Computed values

We ran r2SCAN+rVV10 on a 6-atom Zn cluster on bare TiC(100) (lowest flat-lying form) and found that its minimum intra-cluster Zn-Zn bond length is 2.39 Å, its shortest interatomic distance to C in the surface is 2.02 Å, its overall charge state of the cluster from Bader charge analysis is 1.16 e, its sum of the Hirshfeld spin moments of the cluster atoms is 0.0 μB and its E_adh (vs. isolated cluster at its as-adsorbed geometry, positive if bound) is 7.21 eV.